Simulation summary

tetragonal BrClCs2 in P4/mmm, O substitutional on Cl, 1 in 8
functional: HSE06+D3(BJ)
calculated E_gap (HOMO-LUMO): 3.594 eV
total spin magnetic moment of the cell: 1 μ_B
max. atomic spin moment m_s: 0.720 μ_B